Simulation summary

hexagonal NdRh₆Sb₄ [P6̄m2, hexagonal]
functional: r2SCAN+rVV10
volume per atom: 18.1 A^3/atom

monoclinic Sc₄Ni₂InSi₄ [C2/m, monoclinic]
functional: r2SCAN
E_f: -0.83 eV atom⁻¹

Ba3In2O5Cl2 [I4/mmm]
functional: r2SCAN+rVV10
net spin moment: 0.00 μ_B/atom

rhombohedral Bi₃InSe₆ [R3m, rhombohedral]
functional: HSE06+D3
net spin moment: 0.00 μ_B/atom

double perovskite Ca₃WO₆
functional: r2SCAN, on the structure from r2SCANh, of the electrons alone, at long wavelengths
index of refraction computed with r²SCAN: 2.009
r²SCAN-calculated refractive index anisotropy Δn: 0.038

tetragonal ordered CuIn₀.₅Ga₀.₅Te₂ [I4̄2m, tetragonal]
functional: r2SCAN
K_0: 52 GPa

tetragonal ordered Mg₀.₅Cd₀.₅Se [I4̄2d, tetragonal]
functional: DD-r2SCANH with spin-orbit coupling
theoretical energy gap: 3.04 eV

monoclinic AgCd₂AlSe₂S₂ [Cm, monoclinic]
functional: r2SCAN+rVV10
density: 4.93 g/cm^3
signed distance to the hull of all other phases (positive above): 100 meV/atom
atomisation energy per atom: 3.35 eV atom⁻¹

cubic AgSe₂ [Pa3̄, cubic]
functional: r2SCAN+rVV10
modulus of elasticity in shear: 20 GPa
elastic modulus (E): 54 GPa

orthorhombic BaZn₂Sb₂ [Pnma, orthorhombic], (102) surface plane
functional: r2SCAN
remark: perhaps lowered by a distortion
surface energy σ: 0.50 J m-2

BiInS4 [P2/m]
functional: vdW-DF3-opt2
E_f: -0.29 eV atom⁻¹

tetragonal Sc₂Mg₂Ag [I4/mmm, tetragonal]
functional: isotropic Eliashberg theory in r2SCAN
r2SCAN-based critical temperature within the isotropic Migdal–Eliashberg formalism: 0.1 K

LaThN2 [R-3m]
functional: r2SCAN
bulk resistivity at room temperature: 23.7 micro-ohm cm

NiCoS4 [P21/c], (012) surface
functional: r2SCAN
surface energy σ: 0.78 J m-2

triclinic FeV(PO₄)₂F₂ [P1̄, triclinic]
functional: HSE06
HSE06 BTE mean free path Λ_50 at 50% thermal conductivity accumulation at 300 K: 11.0 nm
four-phonon scattering fraction for heat-carrying phonons at 300 K (BTE, HSE06): 13.0 %

La9Co2Sn3 [P-3m1]
functional: r2SCAN
theoretical energy gap: 0.00 eV